{"compound": "MgZnSi2P4", "space_group": "I-4", "system": "(101) surface, a half-occupied layer of P termination above Zn, from the bulk band edges", "method": "HSE06 hybrid DFT", "ionization energy [eV]": 6.41}
{"compound": "C22H20CuN4O6", "space_group": "P-1", "system": "(001) surface, H (out of CH) termination above O, H, CN (out of C2N), C, H, C, C (out of C2N), H, C (out of CH) and H, from the bulk band edges", "method": "r²SCAN+rVV10", "ionization energy [eV]": 6.36}